Calculated properties

Pu₂Pt₂In (space group P4/mbm) was studied in TM (remark: not the ground state), where its electronic density of states near the Fermi level (within about 0.2 eV) equals 2.070 states/eV per atom, its spin polarization near EF equals 71.95 % and its highest spin magnetic moment among all atomic sites equals 4.981 μB.